Simulation summary

1. full-Heusler MnNi2Al: vdW-DF2 mean density of states in a window of roughly ±0.2 eV centred on E_F 0.726 states/eV per atom, average Fermi velocity 4.164 10⁵ m/s, spin polarization near E_F -35.02 %, largest single-site spin moment (m_max) 3.316 Bohr magnetons